Simulation summary

[ωB97M-V//r2SCAN+rVV10] methylated a-SiO2 slab modeling SiOCH, bearing 2.8 Si-CH3 groups and 1.4 OH groups per nm², inhibitor layer of (diethylamino)trimethylsilane (bound by SiMe3(NEt2) + H* → SiC3H9* + C4H11N), slab cell with a surface area of 1.45 nm² (remark: r2SCAN+rVV10 missed its lab check on layers' densities and losses; another form might fill its gaps; one patch of a glass that a learned potential made; the slab may have a lower form): areal density at saturation (limit: no sites left, or further molecules bound more than 0.5 eV less strongly than the first) = 0.7 molecules per nm²